Simulation summary

lithium hexafluorostannate (Li2SnF6) (space group No. 162) was studied in HSE06, where its calculated smallest direct gap equals 7.851 eV. Within HSEsol, CaPtAs (space group P-6m2) is found to have a calculated band gap of 0.00 eV. Measurements on CaPtAs (I41md) find a band gap of 0 eV (a metal, no gap).